Crystal & Symmetry & System & Method & Result \\
\hline
TiWB$_2$ & Pmc2$_1$ & - & PBEsol+DMFT & largest lasting magnetic moment of any d shell in the paramagnetic regime 0.069 Bohr magnetons; max. instantaneous d moment 1.557 Bohr magnetons; m*/m$_{band}$ 1.044 \\
W$_2$MoSiC$_4$ & P3m1 & $\mathrm{Ge_{C}}$ (next to 3 Mo and 1 W), 1 of 16 replaced & PBEsol+DMFT & largest lasting magnetic moment of any d shell in the paramagnetic regime 0.166 Bohr magnetons; max. instantaneous d moment 1.747 Bohr magnetons \\
ZrWCoSi$_2$ & I$\bar{4}$m2 & $\mathrm{V_{Co}}$[0], calculated in a cell of 25 atoms & PBEsol+DMFT & largest lasting magnetic moment of any d shell in the paramagnetic regime 0.544 Bohr magnetons; max. instantaneous d moment 1.507 Bohr magnetons \\
Sc$_3$Co$_2$Pd & P4/mmm & $\mathrm{Al_{Co}}$, 1 of 8 replaced & PBEsol+DMFT & largest lasting magnetic moment of any d shell in the paramagnetic regime 0.444 Bohr magnetons; max. instantaneous d moment 1.483 Bohr magnetons \\
D019 Fe$_3$Ga & - & $\mathrm{Sc_{Ga}}$, 1 of 6 replaced & PBEsol+DMFT & largest lasting magnetic moment of any d shell in the paramagnetic regime 1.718 Bohr magnetons; max. instantaneous d moment 2.315 Bohr magnetons \\
NiWO4 & P21/c & (001) surface, 7.5 Å film & PBEsol+DMFT & largest lasting magnetic moment of any d shell in the paramagnetic regime 1.860 Bohr magnetons; max. instantaneous d moment 1.903 Bohr magnetons \\
Hf$_3$VS$_4$Se$_4$ & Pm & $\mathrm{P_{Se}}$ (site 3 of 4), 12.5% P-doped & PBEsol+DMFT & largest lasting magnetic moment of any d shell in the paramagnetic regime 0.671 Bohr magnetons; max. instantaneous d moment 1.869 Bohr magnetons \\
ScCoCuSn & F-43m & - & PBEsol+DMFT & largest lasting magnetic moment of any d shell in the paramagnetic regime 0.461 Bohr magnetons; max. instantaneous d moment 1.424 Bohr magnetons \\
LaFe$_2$Si & R$\bar{3}$m & (11$\bar{2}$0) face, film thickness 4.0 Å & PBEsol+DMFT & largest lasting magnetic moment of any d shell in the paramagnetic regime 1.905 Bohr magnetons; max. instantaneous d moment 2.391 Bohr magnetons; m*/m$_{band}$ 4.489 \\
rhombohedral Ni$_3$Se$_2$ & - & - & PBEsol+DMFT & largest lasting magnetic moment of any d shell in the paramagnetic regime 0.090 Bohr magnetons; max. instantaneous d moment 1.022 Bohr magnetons; m*/m$_{band}$ 1.547 \\
cubic Mo$_4$GaS$_8$ & - & - & PBEsol+DMFT & largest lasting magnetic moment of any d shell in the paramagnetic regime 0.245 Bohr magnetons; max. instantaneous d moment 1.707 Bohr magnetons \\
WMo$_3$C$_4$ & Pmn2$_1$ & (100) face, film thickness 4.3 Å & PBEsol+DMFT & largest lasting magnetic moment of any d shell in the paramagnetic regime 0.138 Bohr magnetons; max. instantaneous d moment 1.754 Bohr magnetons; m*/m$_{band}$ 1.079 \\
Co2Ni4CuPt3 & C2 & - & PBEsol+DMFT & largest lasting magnetic moment of any d shell in the paramagnetic regime 1.533 Bohr magnetons; max. instantaneous d moment 1.875 Bohr magnetons; m*/m$_{band}$ 2.750 \\
La$_2$Co$_3$CuAs$_4$ & P$\bar{4}$m2 & $\mathrm{Al_{As}}$ (site 2 of 3), 12.5% Al-doped & PBEsol+DMFT & largest lasting magnetic moment of any d shell in the paramagnetic regime 0.825 Bohr magnetons; max. instantaneous d moment 1.563 Bohr magnetons \\
tetragonal MnN & - & $\mathrm{Zn_{Mn}}$, 1 of 16 replaced & PBEsol+DMFT & largest lasting magnetic moment of any d shell in the paramagnetic regime 3.746 Bohr magnetons; max. instantaneous d moment 3.918 Bohr magnetons \\
Sr$_2$Cu$_3$O$_5$ & Cmmm & $\mathrm{Br_{O}}$ (site 1 of 3), 10% Br-doped & PBEsol+DMFT & largest lasting magnetic moment of any d shell in the paramagnetic regime 0.495 Bohr magnetons; max. instantaneous d moment 0.874 Bohr magnetons \\
MgTl2CoF6 & Fm-3m & Ga substituting for Co, 1 in 4 & PBEsol+DMFT & largest lasting magnetic moment of any d shell in the paramagnetic regime 2.960 Bohr magnetons; max. instantaneous d moment 2.968 Bohr magnetons \\
NbPtS$_4$ & P$\bar{3}$m1 & $\mathrm{Cl_{S}}$ (next to 3 Nb), 1 of 16 replaced & PBEsol+DMFT & largest lasting magnetic moment of any d shell in the paramagnetic regime 0.321 Bohr magnetons; max. instantaneous d moment 1.684 Bohr magnetons \\
Ni$_2$BiSbAs$_2$ & P2$_1$ & - & PBEsol+DMFT & largest lasting magnetic moment of any d shell in the paramagnetic regime 0.040 Bohr magnetons; max. instantaneous d moment 1.011 Bohr magnetons; m*/m$_{band}$ 1.098 \\
Ba$_3$FeC$_4$ & P$\bar{1}$ & - & PBEsol+DMFT & largest lasting magnetic moment of any d shell in the paramagnetic regime 1.218 Bohr magnetons; max. instantaneous d moment 1.849 Bohr magnetons; m*/m$_{band}$ 3.893 \\
CsCo$_2$Se$_2$ & I4/mmm & $\mathrm{Br_{Se}}$, 1 of 10 replaced & PBEsol+DMFT & largest lasting magnetic moment of any d shell in the paramagnetic regime 1.185 Bohr magnetons; max. instantaneous d moment 1.696 Bohr magnetons \\
La$_2$MnIr$_3$ & R$\bar{3}$m & - & PBEsol+DMFT & largest lasting magnetic moment of any d shell in the paramagnetic regime 3.389 Bohr magnetons; max. instantaneous d moment 3.599 Bohr magnetons \\
Rh2AgGa2 & P4/mbm & - & PBEsol+DMFT & largest lasting magnetic moment of any d shell in the paramagnetic regime 0.039 Bohr magnetons; max. instantaneous d moment 1.150 Bohr magnetons; m*/m$_{band}$ 1.069 \\
HfTa$_5$Mn$_6$ & Cmmm & (010) face, film thickness 19.4 Å & PBEsol+DMFT & largest lasting magnetic moment of any d shell in the paramagnetic regime 1.085 Bohr magnetons; max. instantaneous d moment 2.244 Bohr magnetons; m*/m$_{band}$ 1.710 \\
AgCr4MnSe8 & I-4m2 & S substituting for Se (next to 3 Cr and 1 Mn), 1 in 16 & PBEsol+DMFT & largest lasting magnetic moment of any d shell in the paramagnetic regime 4.398 Bohr magnetons; max. instantaneous d moment 4.457 Bohr magnetons \\
TiTaO4 & Cmm2 & Pt substituting for Ti (site 2 of 3), 1 in 6 & PBEsol+DMFT & largest lasting magnetic moment of any d shell in the paramagnetic regime 0.883 Bohr magnetons; max. instantaneous d moment 1.376 Bohr magnetons \\
TaFe$_4$Al$_3$ & P4/mmm & $\mathrm{V_{Al}}$[0] (next to 5 Al, 8 Fe and 1 Ta), calculated in a cell of 32 atoms & PBEsol+DMFT & largest lasting magnetic moment of any d shell in the paramagnetic regime 1.588 Bohr magnetons; max. instantaneous d moment 2.212 Bohr magnetons \\
Ni2SeTe2 & P-1 & (001) surface, 5.0 Å film & PBEsol+DMFT & largest lasting magnetic moment of any d shell in the paramagnetic regime 0.142 Bohr magnetons; max. instantaneous d moment 1.048 Bohr magnetons; m*/m$_{band}$ 1.260 \\
Pd$_5$PbSb & P4/mmm & - & PBEsol+DMFT & largest lasting magnetic moment of any d shell in the paramagnetic regime 0.027 Bohr magnetons; max. instantaneous d moment 0.685 Bohr magnetons; m*/m$_{band}$ 1.028 \\
LiMnO$_2$ & Fddd & $\mathrm{Cd_{Li}}$, 1 of 8 replaced & PBEsol+DMFT & largest lasting magnetic moment of any d shell in the paramagnetic regime 4.807 Bohr magnetons; max. instantaneous d moment 4.826 Bohr magnetons \\
Co$_5$Pt$_2$Ni & R3m & - & PBEsol+DMFT & largest lasting magnetic moment of any d shell in the paramagnetic regime 1.227 Bohr magnetons; max. instantaneous d moment 1.786 Bohr magnetons \\
MoFe$_4$Pt & F$\bar{4}$3m & $\mathrm{Fe_{Pt}}$[0], calculated in a cell of 24 atoms & PBEsol+DMFT & largest lasting magnetic moment of any d shell in the paramagnetic regime 2.464 Bohr magnetons; max. instantaneous d moment 2.747 Bohr magnetons \\